Calculated properties

According to vdW-DF3-opt2, BaIr2As2 (I4/mmm) has a ΔH_f of -0.61 eV atom⁻¹. At the PBE0 level, ordered Cd0.25Hg0.25Zn0.5Te0.25Se0.75 (Cm) shows a bulk modulus K of 53 GPa. At the DFT (PBEsol) level, MgNiP (P-6m2) shows an electrical resistivity at 300 K of 10.8 μΩ-cm. At the DFT (PBEsol) level, Zr5Li (P4/mmm) shows a ρ × λ parallel to the c axis of 23.93 10⁻¹⁶ Ω m², a polycrystalline Poisson's ratio ν (Hill average) of 0.279, a longitudinal sound velocity v_l (polycrystalline) of 4.086 km/s, a polycrystalline transverse sound velocity of 2.262 km/s and a Debye temperature from elastic constants of 270.0 K. According to r2SCAN meta-GGA, SrPdZn4 (F-43m) (on the lattice of SrPdAu4) has a mean NN distance of 2.878 angstrom and a mean distance d_avg of the 6 nearest atoms from the Zn site of 2.771 angstrom. According to r2SCAN meta-GGA, AlB3PNAs2 (Cm) has a D(E) averaged from about 0.4 eV below to about 0.4 eV above E_F of 0.050 states/eV per atom and a frequency of the highest optical mode at Γ in the computed cell of 768.1 cm^-1. At the DFT (PBEsol) level, ordered Cd0.8Mg0.2Se0.8Te0.2 (Imm2) shows a frequency of the lowest Γ-point optical mode (negative values denote imaginary frequencies) of 30.61 cm^-1. According to RS-DDH, Na2SnCl4F2 (C2/m) has a calculated band gap of 5.84 eV.